{"compound": "RuSb2(010) [Pnnm] grown on MoTe2(0001) [P63/mmc], coincidence cell 2", "method": "r2SCAN+rVV10", "work of separation W_sep [J m-2]": 0.403, "shortest nearest-neighbor distance across the interface [Å]": 3.45, "potential step due to the interface dipole [eV]": 0.160}
{"compound": "MoSSe/WS2 van der Waals heterostructure", "method": "r2SCAN+rVV10 with HSE06 band edges", "remark": "this method failed a lab check: barrier for holes", "VBO (WS2 − MoSSe) [eV]": -0.243}
{"compound": "SiO2/CaIr interface", "method": "r2SCAN", "remark": "a learned potential made the glass", "EWF [eV]": 3.04, "work function of the metal surface exposed by separating the interface [eV]": 2.63, "ideal work of separation with unrelaxed surfaces [J m-2]": 2.03}
{"compound": "GaN–Si0.6Ba0.4O1.6 interface", "method": "dielectric-dependent PBE0", "remark": "a learned potential made the glass", "calculated gate dielectric bandgap [eV]": 7.30}